Computed values

crystal, symmetry, method, result
orthorhombic Mo2RuAl, #71, r²SCAN, wavelength (dip in reflectance) 390 nm; reflectance (dip in reflectance) 55 %
orthorhombic ThZr2Sn, #63, r²SCAN, field gradient Vzz (Th) -3.63 ×10²¹ V/m²; field gradient's asymmetry (Th) 0.06; quadrupole coupling size (Th) 273 MHz; highest NQR line (Th) 81.9 MHz